Calculated properties

[r²SCAN] Pb2SnSe3(100) (space group Immm), thickness t = 10.7 Å: mean distance to the closest neighbouring atom = 2.905 Å, film thickness t from the outermost nuclear positions = 8.504 Å, minimum interatomic distance = 2.789 Å
[r²SCAN+rVV10] GeBiSbTe4 (space group Pm), two-dimensional structure, thickness of 2 layers (remark: doubtful): ionisation energy = 4.25 eV
[GGA-PBE] InGaAl2N4 (space group P3m1), Zn replacing Ga, substitution level 1/4: calculated maximum bandgap in the neighbourhood of the Fermi energy = 1.459 eV, calculated energy separation between the highest filled and lowest empty states = 0.000 eV
[GGA-PBEsol] Si2CGe(11-20) (space group R3m), thickness t = 5.0 Å (remark: doubtful: the cells may differ in a second way, such as a distortion that only some of them made, so their differences needn't come from the stated change): surface energy σ = 0.81 J/m^2
[LDA] HfSnSe2Te2 (space group Pm), two-dimensional structure, 1-layer-thick film (remark: doubtful): WF = 5.45 eV
[PET-OMat-S (machine-learned potential)] PtAg3 (space group Pm-3m): formation energy per atom = -0.01 eV per atom
[HSE06@PBE] B2NP(11-20) (space group P3m1), thickness t = 7.2 Å: ionisation energy = 5.28 eV
[PET-OMAD-S (machine-learned potential)] ordered Sc0.75In0.25N(110) (space group P4/mmm), thickness t = 9.1 Å: surface energy σ = 1.16 J/m^2